Simulation summary

Compound & Space group & Case & Functional & Remark & Result & expt. \\
\hline
KLaHf$_2$O$_6$ & I$\bar{4}$2m, no. 121 & neutral v$_{\mathrm{O}}$ center (4-fold site), 40-atom cell & HSE06@PBE & - & calculated widest gap near the Fermi level 3.873 eV; calculated gap between filled and empty levels 2.018 eV & - \\
willemite-II silicon nitride & - & neutral Si$_{\mathrm{N}}$ center, 28-atom cell & GGA-PBE & - & mean outward shift of the defect site's first shell of neighbours 0.328 Å; largest shift of a host atom 0.328 Å & - \\
WGeSi & Cmcm & (110) surface, 12.1 Å film & GGA-PBE & - & density of states within about 0.2 eV of the Fermi level 0.407 states/eV per atom & - \\
NbPS & Immm & (001) surface, 17.8 Å film & GGA-PBEsol & - & mean distance to the nearest neighbour 2.439 Å; distance between the film's outermost nuclei 16.57 Å; shortest distance between two atoms 2.229 Å & - \\
AlBNAs & P$\bar{6}$m2, no. 187 & - & PBEsol+D3(BJ) & - & volume 14.6 Å³/atom & - \\
HfTiGe$_2$Si$_2$(100) & C2, no. 5 & 6.6 Å film & PET-MAD-S 1.6 (machine-learned potential) & - & surface energy 1.63 J/m2 & - \\
TaNbN$_2$ & Cm, no. 8 & - & GGA-PBEsol & - & lattice constant a 10.62 Å; lattice constant b 2.887 Å; lattice constant c 5.776 Å & - \\
Sn$_4$Ge$_3$Si$_5$ & Cm, no. 8 & neutral v$_{\mathrm{Si}}$ center (site 1 of 5), 36-atom cell & PBE0 & doubtful: the step to a band edge, which was taken from another method's bands, may not hold here & calculated gap between filled and empty levels 0.000 eV & - \\
silica(010) & Pna2$_1$, no. 33 & 7.1 Å film & MACE-MPA-0 (machine-learned potential) & - & surface energy 1.89 J/m2 & SiO2 (phase not stated): mean surface energy 0.287 J/m² (surface free energy in vacuo) \\
Ge₃SSeTe & P3m1 & (11-20) facet, 7.9 Å thick film & HSE & - & ionization energy 5.00 eV & - \\
cobalt disulfide(001) & Pa$\bar{3}$, no. 205 & 8.1 Å film & GGA-PBEsol & - & density of states within about 0.2 eV of the Fermi level 0.495 states/eV per atom; largest spin moment on one atom 0.000 μB & - \\
In$_2$TeSe & P3m1, no. 156 & - & HSE06@PBE & - & calculated smallest direct gap 0.720 eV & - \\